DFT results

formula & symmetry & system & method & remark & result \\
\hline
InAlPSb (001) & P21/m & 9.7 Å thick layer & r²SCAN & - & mean distance to the nearest neighbour 2.552 Å; distance between the film's outermost nuclei 6.992 Å; shortest distance between two atoms 2.377 Å \\
Cu4GaGe & Imma & - & PET-MAD-S 1.6 (machine-learned potential) & - & shear modulus (Hill average) 41.57 GPa; Young's modulus (Hill average) 111.6 GPa; Poisson's ratio (Hill average) 0.342 \\
Ta2V2Cr7WMo4 & I-42m & - & vdW-DF-cx & - & density of states within about 0.4 eV of the Fermi level 0.626 states/eV per atom \\
Zr3Au3Cu2 & P-62m & (10-10) surface, 5.9 Å film & HSE06 & doubtful: it includes the strain energy of another functional's geometry & surface energy 2.0 J/m2 \\